DFT results

crystal  space group  system  method  remark  result
BiSbSeTe2  R3m  isolated sheet, 1 layer  HSE06@PBE  doubtful  ionisation energy 5.39 eV
zinc-blende AlAs  -  (110) slab, 10.1 Å film  DFT-LDA  doubtful: it includes the strain energy of another functional's geometry  γ_surf 0.90 J/m^2